DFT results

| Formula | Symmetry | Theory | Volume-specific absorption cross-section σ_abs/V of a small sphere in H₂O (400–700 nm) [μm²/μm³] | Volume-specific absorption cross-section σ_abs/V of a small sphere in H₂O (700–1350 nm) [μm²/μm³] |
|---|---|---|---|---|
| BaMgZn2 | Pnma | DFT-r2SCAN | 22 | 5.2 |